Relaxed structures from a DFT study of these cases:
- the reaction Al* + PEt3(g) → Al(PEt3)* at a top Al atom (originally bonded to 6 F) on α-AlF3(01-12) at its sixfold site
- the reaction Al(PEt3)* + 3 F* → Al vacancy + AlF3(PEt3)(g) at a top Al atom (originally bonded to 6 F) on α-AlF3(01-12) at its sixfold site
- the reaction Al* + 3 F* → Al vacancy + AlF3(g) at a top Al atom (originally bonded to 6 F) on α-AlF3(01-12) at its sixfold site
- the reaction Al* + 3 F* + PEt3(g) → Al vacancy + AlF3(PEt3)(g) at a top Al atom (originally bonded to 6 F) on α-AlF3(01-12) at its sixfold site
- the vacancy left by removing a top Al atom (originally bonded to 6 F) and 3 F on α-AlF3(01-12) at its sixfold site
- the etch reaction AlF3(s) + PEt3(g) → AlF3(PEt3)(g) of bulk AlF3 (R-3c)
- a top Al atom (originally bonded to 6 F) carrying 1 PEt3 on α-AlF3(01-12) at its sixfold site

They can include metastable forms and reference structures, such as a clean host or a free molecule. Learned potentials proposed many of the starting structures, and made any amorphous part.

A slab (Al48C6F144H15P), relaxed in r2SCAN+rVV10 with the first 56 atoms held:
214
Lattice="13.872 0 0 0.5614 13.8607 0 0 0 30" pbc="T T F"
F 6.68 0.451 6
F 13.616 0.451 6.001
F 3.353 3.916 6
F 10.285 3.914 6.001
F 6.958 7.379 6.001
F 13.898 7.383 6
F 3.633 10.847 6
F 10.57 10.849 6
F 1.965 0.369 7.363
F 8.901 0.369 7.363
F 3.991 1.794 7.396
F 10.927 1.794 7.397
F 5.574 3.834 7.363
F 12.509 3.834 7.362
F 0.663 5.26 7.395
F 7.6 5.259 7.396
F 2.246 7.3 7.363
F 9.181 7.299 7.362
F 4.272 8.725 7.396
F 11.207 8.725 7.395
F 5.854 10.765 7.363
F 12.791 10.765 7.363
F 0.944 12.19 7.396
F 7.88 12.19 7.396
Al 0.153 0.141 7.579
Al 7.089 0.141 7.579
Al 3.762 3.606 7.579
Al 10.697 3.606 7.58
Al 0.434 7.072 7.579
Al 7.37 7.071 7.579
Al 4.042 10.536 7.579
Al 10.978 10.537 7.579
Al 3.605 0.18 7.966
Al 10.541 0.18 7.967
Al 0.277 3.646 7.966
Al 7.214 3.645 7.967
Al 3.886 7.111 7.966
Al 10.822 7.111 7.965
Al 0.559 10.576 7.966
Al 7.494 10.576 7.966
F 6.93 1.913 8.076
F 13.866 1.913 8.076
F 2.002 3.298 8.083
F 8.938 3.297 8.086
F 3.603 5.378 8.076
F 10.539 5.378 8.075
F 5.611 6.763 8.085
F 12.546 6.763 8.082
F 7.211 8.843 8.075
F 14.147 8.843 8.077
F 2.283 10.227 8.084
F 9.219 10.228 8.083
F 3.883 12.308 8.076
F 10.819 12.308 8.077
F 5.891 13.693 8.084
F 12.827 13.693 8.084
F 4.14 3.339 9.417
F 0.815 6.805 9.422
F 7.745 6.813 9.424
F 4.422 10.271 9.424
F 11.36 10.262 9.414
F 1.098 13.726 9.42
F 8.027 13.734 9.423
F 11.049 3.36 9.472
F 3.294 0.605 9.616
F 10.224 0.599 9.613
F 6.92 4.078 9.615
F 13.847 4.068 9.615
F 3.571 7.543 9.613
F 10.508 7.515 9.618
F 7.177 11 9.614
F 14.117 11.001 9.615
F 5.461 0.601 10.889
F 12.396 0.581 10.875
F 0.687 2.004 10.873
F 7.604 2.017 10.884
F 2.134 4.066 10.866
F 4.274 5.489 10.874
F 11.21 5.47 10.948
F 5.733 7.544 10.876
F 12.674 7.524 10.869
F 0.947 8.946 10.881
F 7.881 8.954 10.884
F 2.412 10.995 10.882
F 9.344 10.995 10.874
F 4.559 12.416 10.88
F 11.495 12.4 10.86
F 9.073 4.067 10.961
Al 0.277 0.275 11.131
Al 7.215 0.279 11.139
Al 3.878 3.747 11.131
Al 0.549 7.201 11.139
Al 7.485 7.214 11.141
Al 4.165 10.676 11.137
Al 11.098 10.664 11.123
Al 3.745 0.286 11.349
Al 10.68 0.267 11.339
Al 10.827 3.73 11.253
Al 7.349 3.756 11.347
Al 4.022 7.216 11.347
Al 0.697 10.672 11.345
Al 7.632 10.679 11.349
Al 0.423 3.737 11.355
Al 10.958 7.2 11.355
F 3.491 2.046 11.614
F 10.43 2.006 11.632
F 5.59 3.424 11.586
F 12.565 3.383 11.607
F 7.083 5.524 11.607
F 14.046 5.504 11.618
F 2.27 6.892 11.611
F 9.197 6.899 11.618
F 3.773 8.981 11.617
F 10.708 8.974 11.595
F 5.879 10.357 11.618
F 12.816 10.351 11.613
F 7.38 12.439 11.613
F 14.325 12.435 11.617
F 2.554 13.812 11.617
F 9.489 13.798 11.609
F 6.933 0.727 12.883
F 13.828 0.738 12.871
F 3.579 4.216 12.869
F 7.166 7.691 12.88
F 14.117 7.679 12.875
F 10.793 11.131 12.859
F 3.869 11.152 12.876
F 10.608 4.104 13.001
F 4.138 0.016 13.071
F 0.854 3.456 13.061
F 7.664 3.5 13.059
F 4.412 6.943 13.067
F 11.361 6.975 13.06
F 1.087 10.402 13.071
F 8.013 10.406 13.078
F 11.613 13.794 13.06
F 2.129 0.648 14.415
F 11.202 2.026 14.377
F 4.279 2.154 14.424
F 12.723 4.111 14.359
F 5.702 4.15 14.445
F 0.967 5.619 14.418
F 2.397 7.596 14.407
F 9.321 7.626 14.403
F 4.562 9.087 14.389
F 11.518 9.067 14.368
F 1.246 12.54 14.395
F 8.17 12.543 14.387
Al 0.391 0.418 14.506
Al 7.296 0.419 14.545
Al 3.969 3.898 14.521
F 7.853 5.643 14.459
Al 0.653 7.345 14.521
Al 7.588 7.377 14.527
Al 4.274 10.819 14.52
Al 11.214 10.776 14.49
F 6.019 11.047 14.487
F 12.957 11.039 14.454
F 9.055 0.635 14.566
Al 10.987 3.826 14.814
Al 3.884 0.409 14.905
Al 10.847 0.367 14.872
Al 0.538 3.869 14.908
Al 7.479 3.88 14.887
Al 4.155 7.343 14.9
Al 11.094 7.318 14.894
Al 0.861 10.789 14.899
Al 7.795 10.806 14.914
F 9.209 3.517 14.985
F 12.644 0.035 15.113
F 5.671 0.06 15.097
F 0.242 2.041 15.142
F 7.103 2.077 15.062
F 2.357 3.544 15.088
F 3.826 5.55 15.13
F 10.735 5.594 15.059
F 12.908 7.025 15.103
F 5.954 7.056 15.104
F 0.532 9.001 15.139
F 2.653 10.476 15.092
F 9.593 10.467 15.088
F 11.058 12.431 15.088
F 4.121 12.465 15.125
F 7.456 9.021 15.166
F 11.278 3.466 16.436
F 3.609 0.805 16.501
F 7.202 4.196 16.508
F 0.346 4.267 16.511
F 3.868 7.785 16.481
F 10.828 7.827 16.462
F 0.62 11.24 16.49
F 7.599 11.282 16.507
H 7.754 0.158 16.801
H 12.378 11.711 17.14
H 9.13 2.497 17.166
P 10.552 0.568 17.303
H 9.865 12.388 17.52
H 6.957 1.542 17.589
H 12.368 2.069 17.646
C 7.788 0.844 17.665
C 9.116 1.597 17.779
H 12.821 0.384 17.909
C 12.067 1.144 18.14
C 11.871 11.81 18.1
C 10.717 12.804 18.065
H 11.511 10.825 18.398
H 7.613 0.184 18.513
H 9.258 1.925 18.811
H 12.643 12.108 18.81
H 10.357 13.006 19.079
C 11.946 1.341 19.647
H 11.275 2.165 19.886
H 12.924 1.589 20.06
H 11.59 0.444 20.157

A slab (Al48C6F144H15P), relaxed in r2SCAN+rVV10 with the first 56 atoms held:
214
Lattice="13.872 0 0 0.5614 13.8607 0 0 0 30" pbc="T T F"
F 6.68 0.451 6
F 13.616 0.451 6.001
F 3.353 3.916 6
F 10.285 3.914 6.001
F 6.958 7.379 6.001
F 13.898 7.383 6
F 3.633 10.847 6
F 10.57 10.849 6
F 1.965 0.369 7.363
F 8.901 0.369 7.363
F 3.991 1.794 7.396
F 10.927 1.794 7.397
F 5.574 3.834 7.363
F 12.509 3.834 7.362
F 0.663 5.26 7.395
F 7.6 5.259 7.396
F 2.246 7.3 7.363
F 9.181 7.299 7.362
F 4.272 8.725 7.396
F 11.207 8.725 7.395
F 5.854 10.765 7.363
F 12.791 10.765 7.363
F 0.944 12.19 7.396
F 7.88 12.19 7.396
Al 0.153 0.141 7.579
Al 7.089 0.141 7.579
Al 3.762 3.606 7.579
Al 10.697 3.606 7.58
Al 0.434 7.072 7.579
Al 7.37 7.071 7.579
Al 4.042 10.536 7.579
Al 10.978 10.537 7.579
Al 3.605 0.18 7.966
Al 10.541 0.18 7.967
Al 0.277 3.646 7.966
Al 7.214 3.645 7.967
Al 3.886 7.111 7.966
Al 10.822 7.111 7.965
Al 0.559 10.576 7.966
Al 7.494 10.576 7.966
F 6.93 1.913 8.076
F 13.866 1.913 8.076
F 2.002 3.298 8.083
F 8.938 3.297 8.086
F 3.603 5.378 8.076
F 10.539 5.378 8.075
F 5.611 6.763 8.085
F 12.546 6.763 8.082
F 7.211 8.843 8.075
F 14.147 8.843 8.077
F 2.283 10.227 8.084
F 9.219 10.228 8.083
F 3.883 12.308 8.076
F 10.819 12.308 8.077
F 5.891 13.693 8.084
F 12.827 13.693 8.084
F 4.14 3.338 9.417
F 0.814 6.805 9.422
F 7.746 6.812 9.423
F 4.422 10.271 9.424
F 11.361 10.261 9.413
F 1.098 13.726 9.42
F 8.027 13.734 9.425
F 11.049 3.36 9.472
F 3.294 0.605 9.616
F 10.224 0.6 9.613
F 6.92 4.077 9.615
F 13.847 4.067 9.615
F 3.569 7.543 9.613
F 10.508 7.515 9.618
F 7.178 11 9.615
F 14.118 11.001 9.615
F 5.461 0.601 10.891
F 12.396 0.581 10.874
F 0.687 2.005 10.874
F 7.603 2.016 10.887
F 2.133 4.066 10.866
F 4.273 5.49 10.873
F 11.209 5.47 10.947
F 5.732 7.543 10.872
F 12.673 7.524 10.868
F 0.948 8.946 10.883
F 7.882 8.953 10.884
F 2.413 10.995 10.884
F 9.344 10.994 10.874
F 4.559 12.416 10.88
F 11.495 12.4 10.857
F 9.073 4.066 10.963
Al 0.277 0.275 11.131
Al 7.215 0.278 11.141
Al 3.878 3.747 11.131
Al 0.548 7.201 11.139
Al 7.484 7.213 11.139
Al 4.165 10.676 11.137
Al 11.099 10.664 11.122
Al 3.745 0.286 11.349
Al 10.681 0.267 11.338
Al 10.827 3.73 11.254
Al 7.349 3.755 11.347
Al 4.021 7.216 11.345
Al 0.698 10.672 11.346
Al 7.632 10.679 11.349
Al 0.423 3.738 11.355
Al 10.958 7.2 11.354
F 3.491 2.046 11.614
F 10.431 2.006 11.634
F 5.589 3.424 11.586
F 12.564 3.383 11.608
F 7.083 5.523 11.606
F 14.045 5.504 11.618
F 2.269 6.893 11.611
F 9.196 6.899 11.617
F 3.773 8.981 11.617
F 10.708 8.975 11.595
F 5.88 10.355 11.618
F 12.817 10.352 11.613
F 7.38 12.437 11.613
F 14.325 12.435 11.617
F 2.554 13.812 11.617
F 9.49 13.797 11.609
F 6.935 0.721 12.887
F 13.826 0.739 12.87
F 3.578 4.217 12.867
F 7.16 7.69 12.876
F 14.115 7.677 12.876
F 10.795 11.135 12.856
F 3.873 11.152 12.877
F 10.609 4.105 13.003
F 4.139 0.015 13.07
F 0.852 3.458 13.062
F 7.663 3.499 13.059
F 4.41 6.944 13.067
F 11.364 6.972 13.059
F 1.089 10.401 13.07
F 8.011 10.408 13.079
F 11.616 13.795 13.06
F 2.129 0.65 14.408
F 11.202 2.026 14.38
F 4.281 2.154 14.419
F 12.723 4.111 14.366
F 5.702 4.15 14.442
F 0.961 5.62 14.425
F 2.395 7.595 14.408
F 9.318 7.623 14.384
F 4.562 9.087 14.39
F 11.524 9.068 14.354
F 1.248 12.54 14.393
F 8.168 12.54 14.404
Al 0.392 0.418 14.504
Al 3.969 3.898 14.518
F 7.852 5.64 14.455
Al 0.649 7.347 14.524
Al 7.586 7.373 14.521
Al 4.276 10.819 14.522
Al 11.219 10.776 14.486
F 6.021 11.046 14.501
F 12.96 11.042 14.452
Al 7.296 0.417 14.551
F 9.057 0.633 14.562
Al 10.985 3.828 14.816
Al 3.883 0.411 14.902
Al 10.848 0.366 14.871
Al 0.539 3.867 14.91
Al 7.477 3.88 14.885
Al 4.154 7.342 14.899
Al 11.088 7.324 14.889
Al 0.864 10.79 14.897
Al 7.8 10.798 14.918
F 9.208 3.518 14.985
F 12.645 0.034 15.114
F 5.668 0.061 15.1
F 0.243 2.04 15.141
F 7.104 2.077 15.061
F 2.357 3.542 15.085
F 3.825 5.548 15.129
F 10.735 5.598 15.065
F 12.902 7.032 15.111
F 5.953 7.053 15.101
F 0.532 9.003 15.139
F 2.654 10.476 15.092
F 9.599 10.462 15.08
F 11.061 12.43 15.089
F 4.121 12.466 15.126
F 7.458 9.014 15.161
F 11.271 3.466 16.439
F 10.8 7.853 16.449
F 3.6 0.814 16.495
F 7.199 4.197 16.506
F 0.355 4.255 16.518
F 3.869 7.782 16.481
F 0.624 11.244 16.488
F 7.617 11.252 16.518
H 7.776 0.127 16.768
H 9.112 2.485 17.167
H 12.404 11.722 17.153
P 10.553 0.568 17.302
H 9.885 12.377 17.523
C 7.786 0.81 17.635
H 6.944 1.496 17.554
H 12.367 2.075 17.64
C 9.103 1.579 17.771
H 12.813 0.394 17.941
C 12.058 1.16 18.147
C 11.895 11.821 18.112
C 10.731 12.804 18.07
H 11.543 10.834 18.415
H 7.609 0.14 18.475
H 9.228 1.898 18.809
H 12.662 12.13 18.823
H 10.366 13.006 19.082
C 11.913 1.387 19.647
H 11.247 2.224 19.856
H 12.886 1.632 20.074
H 11.536 0.505 20.168
